Computed values

* FeB-type TiSi (space group Pnma): RPBE electronic DOS in a window of about ±0.2 eV centered on the Fermi energy 0.295 states/eV per atom
* Ba1 O9 Sr2 Ti3 (space group P-3m1): rigid-ion Morse (force field) atomic volume 12.3 Å^3/atom
* ordered Ge0.25Si0.75 (space group Imm2), (010) slab, H-passivated thin film, t = 19.2 Å: PBEsol film thickness t between the outermost non-hydrogen atom centers 16.72 angstrom, smallest separation between two non-hydrogen atoms 2.341 angstrom
* Cd2 Hg1 S2 Se1 (space group P3m1), (11-20) slab, 4.3-Å-thick slab: PBE average nearest-neighbor distance 2.507 angstrom, distance between the top and bottom atomic planes of the slab 2.741 angstrom, shortest nearest-neighbor distance 2.478 angstrom